First-principles data

| Crystal | Space group | Case | Functional | Remark | Binding energy of the complex (positive if association is favoured) [eV] |
|---|---|---|---|---|---|
| copper | Fm3̄m, no. 225 | interstitial B paired with W substituting for Cu, 108-site supercell, 2.28 Å apart, sharing 3 host neighbours, B beside 6 Cu | PBEsol on rescaled r²SCAN geometries | not checked against measurements; the lone B has another site of nearly the same energy | 0.475 |